Ta substituting for Hf in ferroelectric orthorhombic HfO2 (charge -2, spin 1/2, about C1 symmetry, nucleus: Hf with 7 O at 2.07 to 2.21 Å, 3.51 Å from the atom with the most spin) was studied in HSE06 (remark: hardly checked against measurements for such a metal; this charge is never the stable one; the electron may be partly the host's own; the isotropic part lacks core polarization), where its isotropic component of the ¹⁷⁷Hf hyperfine tensor equals 6.59 MHz and its ¹⁷⁷Hf anisotropic hyperfine parameter b (A∥ = a + 2b) equals -0.27 MHz.

Within DD-PBE0 on HSE06 geometries, Pt substituting for Hf in ordered Hf0.5Zr0.5O2 in Pc (polar orthorhombic phase, Hf and Zr in alternate (001) planes, charge +1, spin 1/2, about C1 symmetry, nucleus: Hf with 7 O at 2.01 to 2.43 Å, 2.43 Å from the atom with the most spin) (remark: hardly checked against measurements for such a metal; the isotropic part lacks core polarization) is found to have an isotropic component of the ¹⁷⁷Hf hyperfine tensor of -5.01 MHz and a ¹⁷⁷Hf anisotropic hyperfine parameter b (A∥ = a + 2b) of -0.23 MHz.